Simulation summary

Zn2GeS4 (space group I-4, #82) by r²SCAN => formation energy -0.71 eV/atom
Cs2SiO2(OH)2 (space group C2/c, #15) by r²SCAN => density ρ 3.99 g/cm³, energy above the convex hull of competing phases 4 meV per atom, cohesive energy Ec 4.50 eV/atom
TlYSe2 (space group R-3m), (0001) surface by r²SCAN+rVV10 => surface energy σ 0.33 J/m2
(20-23) PbTe surface (space group P63/mmc, #194) by r²SCAN+rVV10 => VBM depth below vacuum 4.37 eV; vs measured: PbTe (Fm-3m): ionisation energy = 5 eV (sum of gap and electron affinity)
La5Sn2O12 (space group C2/m, #12) by r²SCAN => magnetization M 0.05 μB per atom
ScRhSe (space group F-43m) by r²SCAN => calculated VBM–CBM gap 0.00 eV
strontiofluorite (SrF2) by HSE => calculated VBM–CBM gap 9.02 eV
Ag5Cr2F12 (space group C2/m, #12) by r²SCAN+U => maximum local magnetic moment 2.37 μB, magnetization 0.00 T, magnetic energy difference ΔE = E_other − EFM (lowest-energy other order) -5 meV per magnetic atom